Q: What does r2SCAN+rVV10 give for Ta$_{4}$Er$_{3}$Ho$_{3}$B$_{20}$(0001) surface (space group P6/mmm)?
A: The work function φ is 3.50 eV.

Q: What does r2SCAN give for the (011) surface of Zr2Ge3 (space group Pmmn)?
A: The work function φ is 4.26 eV.

Task: estimate the r2SCAN result for CuBaGe(101) surface (space group Pnma).
Answer: work function φ 2.04 eV

Task: estimate the r2SCAN result for Cd$_{4}$NiTi$_{4}$(210) surface (space group I4/mmm).
Answer: work function φ 3.61 eV

Q: What does r2SCAN give for Fe$_{2}$CaSi$_{2}$(103) surface (space group I4/mmm)?
A: The work function φ is 3.77 eV.

Q: What does r2SCAN give for GaCuBa(100) surface (space group C2/m)?
A: The work function φ is 3.30 eV.

Q: What does r2SCAN give for Fe$_{4}$ScP$_{2}$(211) surface (space group P4$_{2}$/mnm)?
A: The work function φ is 4.34 eV.

Task: estimate the r2SCAN+rVV10 result for the (310) surface of NiFeTh3N5 (space group C2/m).
Answer: work function φ 3.18 eV